Computed values

With RPBE//rev-vdW-DF2, we obtain for the Ru(0001) surface reaction step RuCl4(s) + BH2(s) → RuCl3(s) + BH2Cl(s), with (s) denoting an adsorbed surface species (remark: this method puts whole depositions too far uphill) an energy of reaction with all species adsorbed separately of 0.18 eV.
Calculations on Mo(110): C$_2$H$_6$* → 2 CH$_3$* with RPBE//rev-vdW-DF2 (remark: not checked against measurements) yield an energy of reaction with all species adsorbed separately of -0.38 eV.